Simulation summary

The band of the antisymmetric C-H stretch of CH3 bonded to Si (6 modes per cell) at the reacting site after the step O-H* + SiMe3(OEt) → O-SiMe3* + EtOH on amorphous SiO2 surface with 4.1 OH groups per nm² (slab model with a cell area of 1.5 nm²) was studied in r²SCAN+rVV10 (remark: such values missed their lab check in r2SCAN+rVV10; one small patch, and a learned potential made the glass; the product may have lower forms), where its lowest harmonic normal-mode frequency within the band equals 3093 1/cm and its highest harmonic normal-mode frequency within the band equals 3114 1/cm.
the gas-phase reaction PH2(tBu) + NH3 → PH2(NH2) + isobutane was studied in transition-state theory on PBE0-D3(BJ) (remark: not checked against measurements; the barrier from the reactants' complex may be much higher), where its log10 of the reaction frequency per molecule (s⁻¹) in 100 Pa of co-reactant at 200 °C equals -27.2, its log10 of the reaction frequency per molecule (s⁻¹) in 100 Pa of co-reactant at 300 °C equals -22.0 and its log10 of the reaction frequency per molecule (s⁻¹) in 100 Pa of co-reactant at 400 °C equals -18.3.
Within RPBE + harmonic transition-state theory on rescaled r²SCAN geometries and vibrations, S migration by the interstitial mechanism in IrAl in Pm-3m (remark: not checked against measurements; the real crystal is probably full of vacancies, unlike this ideal one; the small cell strains the interstitial, raising its energy; the small cell strains the saddle, raising its energy; most of the impurity would be trapped at vacancies, so a measured diffusivity would be lower) is found to have a log10 of the diffusion coefficient in m²/s at 100 °C of -16.3, a log10 of the diffusion coefficient in m²/s at 400 °C of -12.2, a log10 of the diffusion coefficient in m²/s at 800 °C of -10.4, an activation energy for diffusion from the Arrhenius slope at 400 °C of 0.67 eV and a log10 D_0 (D_0 in m²/s, T = 400 °C) of -7.2.
Within HSE06, an Ag-for-Al substitution in α-Al2O3 (ground-state structure at each charge state q) (remark: the supercell may bias an open shell's anisotropy; not checked against measurements) is found to have a lowest principal value of the force dipole tensor at defect charge q = -1, Fermi level at the top of the valence band (positive when it dilates the crystal) of 11.1 eV, a P_2 (principal elastic dipole components ordered P_1 ≤ P_2 ≤ P_3, positive = expansive), q = -1, E_F = E_VBM of 20.7 eV and a highest principal component of the elastic dipole tensor, P_max (charge state -1, Fermi level at the valence band maximum, positive for expansion of the host) of 25.8 eV.
Within r²SCAN with HSE06 band edges, a Ca-for-Sn substitution in ordered inverse spinel Zn2SnO4 in P4122, #91 (remark: such peaks were too low in GaN) is found to have an emission peak energy for radiative hole capture in charge state -2 of 1.32 eV.
Within ωB97X-D3(BJ), gaseous SnF4(NHMe2) (name: (dimethylamine)tetrafluorotin) is found to have a Hirshfeld charge on Sn of 0.80 e, a charge on each fluorine atom by Hirshfeld partitioning of -0.29 e and a Hirshfeld charge on the dimethylamine ligand of 0.36 e.
Within RPBE on r²SCAN+rVV10 geometries, one Ti atom on free-standing pristine monolayer 1T-PtS2 (remark: the same calculation in r2SCAN+rVV10 missed its lab check; may not be converged) is found to have a transition-state energy relative to the isolated atom, for passage through the sheet of -3.40 eV.
An O atom (neighbours In at 2.08 Å (which has 6 O), In at 2.10 Å (5 O), In at 2.10 Å (5 O)) in amorphous In-Ga-Zn-O (In:Ga:Zn = 3:1:2) (pristine, quenched model 4, 1 eV broadening, energies calibrated against the measured ZnO peak) was studied in r²SCAN with a full core hole (remark: such values missed their lab check; a learned potential made the glass), where its leading-edge position of the O K-edge XAS at σ_abs = 0.25 Mb equals 530.94 eV, its normalized first moment of the O K-edge XAS spectrum over 528–548 eV equals 538.31 eV, its photon energy of the 1st of 3 absorption maxima at the oxygen K edge equals 532.4 eV, its photon energy of O K-edge absorption peak 2 of 3 equals 535.4 eV and its energy of the 3rd of 3 peaks in the O K-edge XAS spectrum equals 539.4 eV.
Within ωB97X-D3(BJ), gaseous MoCpCl2⁻ (triplet, anion of: dichloro(cyclopentadienyl)molybdenum) is found to have a maximum Cl–Mo–Cp_cent angle of 132 deg.
Within PBEsol, CaTiO3 (perovskite, 8 f.u. cell, 5 Hf in place of Ti) (one SQS supercell relaxed to zero stress, P1 symmetry, pseudocubic a ≤ b ≤ c) (remark: not checked against measurements; the cell is polar, so this may be a frozen ferroelectric's response; includes local shifts around the defects) is found to have a polarization estimated from nominal ionic charges of 6.2 μC/cm².
Within one-shot HSE06 on r²SCAN+rVV10 orbitals and geometries, an unsupported (001) nanosheet comprising 2 cationic layers of t-Hf0.5Zr0.5O2 (P42/nmc) (orientation referred to a 3.6 Å × 3.6 Å × 5.2 Å cell, cation planes alternately Hf and Zr, 2 surface O per 26 Å² on each face replaced with 2 F apiece) (remark: not checked against measurements; the film left that phase as it relaxed, and what it became depends on the search) is found to have a surface excess energy per unit area, averaged over the top and bottom surfaces and referenced to the crystal and free HF and H2O at 0 K of -1.355 J/m² and a ΔE vs. bulk m-phase (P21/c) and free HF and H2O at 0 K of -958.6 meV per cation.
Within LAK on r²SCAN geometries, an H atom (of a hydroxyl; nearest O at 0.993 and 1.66 Å; its O has Ga at 1.91 Å (which has 4 O), Ga at 1.95 Å (4 O)) at interstitial H (charge +1; as a hydroxyl; nearest metals Ga at 2.4 Å, Ga at 2.5 Å, Ga at 2.5 Å, Ga at 2.7 Å and In at 3.2 Å) in amorphous In-Ga-Zn-O (In:Ga:Zn = 1:3:2) (remark: such values missed their lab check, which had only other elements; a learned potential made the glass) is found to have a ²H C_Q of 0.205 MHz and an EFG asymmetry parameter η of 0.11.
gaseous V(OiPr)2⁻ (triplet, anion of: diisopropoxovanadium) was studied in ωB97M-V//ωB97X-D3(BJ) (remark: the singlet is spin-contaminated, so the true gap is probably about twice this), where its singlet energy relative to the triplet (without ZPE) equals 0.45 eV.
Within r²SCAN on HSE06 geometries, a complex of a N-for-C substitution and a F-for-C substitution in 4H-SiC in P63mc, #186 (4H polytype, charge +1, spin 1/2, on the hexagonal site of C and the quasi-cubic site of C, about C1 symmetry, nucleus: Si with 3 C at 1.87 to 1.98 Å, 3.21 Å from the atom with the most spin) (remark: this charge is never the stable one; rough, as it's sensitive to the k-mesh; the isotropic part lacks core polarization) is found to have an isotropic hyperfine constant a(²⁹Si) of -126 MHz and an anisotropic ²⁹Si hyperfine constant b (A∥ = a + 2b) of -11.1 MHz.
The band of the antisymmetric deformation of CH3 bonded to N (12 modes per cell) at the reacting site after the step N-H* + Hf(NMe2)4 → N-Hf(NMe2)3* + HNMe2 on saturated AlN(10-10) with one Al–NH2 bond per topmost Al and one N–H bond per topmost N (slab model with a cell area of 0.9 nm²) was studied in rev-vdW-DF2 (remark: not checked against measurements; the product may have lower forms), where its IR intensity per cell from the dynamic dipole normal to the surface equals 12 km/mol.
the elementary step CH3CH2OH* → CH3CH2O* + H* over Ru(0001) in the presence of 1.3 adsorbed PhEt molecules per nm² (1.59 nm² cell, PhEt: ethylbenzene) was studied in rev-vdW-DF2, where its length of the breaking O-H bond in the transition state equals 1.42 angstrom, its imaginary frequency of the transition state (magnitude, rigid slab) equals 1165 1/cm, its net Bader charge on the adsorbate in the activated complex equals -0.40 e and its ΔZPE‡ (forward) equals -0.24 eV.